Formula, System, Functional, Remark, Result
S diffusion along the Σ5 (001) twist grain boundary in fcc Rh, -, r²SCAN, this method missed its lab check, diffusion barrier of the S_RhV_Rh pair along [310] 0.91 eV; diffusion barrier of the S_RhV_Rh pair along [-130] 0.95 eV; Em of the S interstitial/interstitialcy along [310] 0.97 eV; Em of the S interstitial/interstitialcy along [-130] 0.96 eV
"diffusion of S along the Rh(111)–α-quartz SiO2(0001) coincidence boundary, SiO2 being O-terminated", "13:4 surface unit cells, twist angle 13.9°, in-plane strain in SiO2 of -1.5% and -1.5%", r²SCAN, this method missed its lab check; an idealized interface, diffusion barrier of the S_RhV_Rh pair along [-101] 2.36 eV; diffusion barrier of the S_RhV_Rh pair along [1-21] 2.36 eV; Em of the S interstitial/interstitialcy along [-101] 0.94 eV; Em of the S interstitial/interstitialcy along [1-21] 0.94 eV